{"formula": "Zr5Sb3As", "sg": "P6_3/mcm", "case": "element: Sb", "xc": "PBEsol, harmonic", "lowest zone-centre optic phonon wavenumber calculated with PBEsol (negative when imaginary) [1/cm]": 82, "highest Γ-point phonon frequency without LO-TO splitting (PBEsol) [1/cm]": 273, "minimum phonon wavenumber over wave vectors that double the unit cell (DFT-PBEsol, negative when imaginary) [1/cm]": 56, "largest imaginary phonon frequency from PBEsol (shown as negative, 0 if none) [1/cm]": 0, "ω_max (PBEsol phonons) [1/cm]": 273, "mean vibrational frequency calculated with the PBEsol functional [1/cm]": 153}
{"formula": "Rb2IrN2", "sg": "P-3m1", "xc": "PBEsol, harmonic", "lowest zone-centre optic phonon wavenumber calculated with PBEsol (negative when imaginary) [1/cm]": 37, "highest Γ-point phonon frequency without LO-TO splitting (PBEsol) [1/cm]": 1689, "minimum phonon wavenumber over wave vectors that double the unit cell (DFT-PBEsol, negative when imaginary) [1/cm]": -15, "largest imaginary phonon frequency from PBEsol (shown as negative, 0 if none) [1/cm]": -15, "ω_max (PBEsol phonons) [1/cm]": 1694}
{"formula": "SrIr4Ge2", "sg": "P42/mnm", "case": "element: Ge", "xc": "PBEsol, harmonic", "lowest zone-centre optic phonon wavenumber calculated with PBEsol (negative when imaginary) [1/cm]": 69, "highest Γ-point phonon frequency without LO-TO splitting (PBEsol) [1/cm]": 245, "minimum phonon wavenumber over wave vectors that double the unit cell (DFT-PBEsol, negative when imaginary) [1/cm]": 42, "largest imaginary phonon frequency from PBEsol (shown as negative, 0 if none) [1/cm]": 0, "ω_max (PBEsol phonons) [1/cm]": 248, "mean vibrational frequency calculated with the PBEsol functional [1/cm]": 154}
{"formula": "ThCr2Si2-type BaPd2As2", "sg": "I4/mmm", "case": "element: Ba", "xc": "PBEsol, harmonic", "lowest zone-centre optic phonon wavenumber calculated with PBEsol (negative when imaginary) [1/cm]": -31, "highest Γ-point phonon frequency without LO-TO splitting (PBEsol) [1/cm]": 181, "minimum phonon wavenumber over wave vectors that double the unit cell (DFT-PBEsol, negative when imaginary) [1/cm]": -11, "largest imaginary phonon frequency from PBEsol (shown as negative, 0 if none) [1/cm]": -31, "ω_max (PBEsol phonons) [1/cm]": 181}
{"formula": "orthorhombic LaYO3", "xc": "PBEsol, harmonic", "lowest zone-centre optic phonon wavenumber calculated with PBEsol (negative when imaginary) [1/cm]": 62, "highest Γ-point phonon frequency without LO-TO splitting (PBEsol) [1/cm]": 604, "minimum phonon wavenumber over wave vectors that double the unit cell (DFT-PBEsol, negative when imaginary) [1/cm]": -28, "largest imaginary phonon frequency from PBEsol (shown as negative, 0 if none) [1/cm]": -28, "ω_max (PBEsol phonons) [1/cm]": 604}
{"formula": "LuNbC2", "sg": "R-3m", "xc": "PBEsol, harmonic", "lowest zone-centre optic phonon wavenumber calculated with PBEsol (negative when imaginary) [1/cm]": 151, "highest Γ-point phonon frequency without LO-TO splitting (PBEsol) [1/cm]": 670, "minimum phonon wavenumber over wave vectors that double the unit cell (DFT-PBEsol, negative when imaginary) [1/cm]": 108, "largest imaginary phonon frequency from PBEsol (shown as negative, 0 if none) [1/cm]": 0, "ω_max (PBEsol phonons) [1/cm]": 670, "mean vibrational frequency calculated with the PBEsol functional [1/cm]": 361}
{"formula": "ilmenite-type CuVO3", "sg": "R-3", "xc": "PBEsol, harmonic", "lowest zone-centre optic phonon wavenumber calculated with PBEsol (negative when imaginary) [1/cm]": 123, "highest Γ-point phonon frequency without LO-TO splitting (PBEsol) [1/cm]": 693, "minimum phonon wavenumber over wave vectors that double the unit cell (DFT-PBEsol, negative when imaginary) [1/cm]": 51, "largest imaginary phonon frequency from PBEsol (shown as negative, 0 if none) [1/cm]": 0, "ω_max (PBEsol phonons) [1/cm]": 716, "mean vibrational frequency calculated with the PBEsol functional [1/cm]": 347}
{"formula": "Sc3SeS2", "sg": "Immm", "xc": "PBEsol, harmonic", "lowest zone-centre optic phonon wavenumber calculated with PBEsol (negative when imaginary) [1/cm]": 81, "highest Γ-point phonon frequency without LO-TO splitting (PBEsol) [1/cm]": 336, "minimum phonon wavenumber over wave vectors that double the unit cell (DFT-PBEsol, negative when imaginary) [1/cm]": 52, "largest imaginary phonon frequency from PBEsol (shown as negative, 0 if none) [1/cm]": 0, "ω_max (PBEsol phonons) [1/cm]": 336, "mean vibrational frequency calculated with the PBEsol functional [1/cm]": 203}